Computed values

At the r2SCAN+rVV10 level, substitutional Cr on the Al site at the 180° domain wall lying in the (21-30) plane of wurtzite AlN (IDB* structure, kink-kink separation 2.5 cells, kink-mediated wall motion using the existing kinks, defect charge state q = 0, areal density 1/(82 Å²) on the wall) shows a shortest bond of Cr (at its best place at the wall) of 1.95 Å, a Bader charge of Cr (at its best place at the wall) of 1.58 e, a magnetic moment of Cr (at its best place at the wall) of 2.62 μB, a shortest bond of Cr (in its preferred domain) of 1.95 Å, a Bader charge of Cr (in its preferred domain) of 1.59 e and a magnetic moment of Cr (in its preferred domain) of 2.60 μB.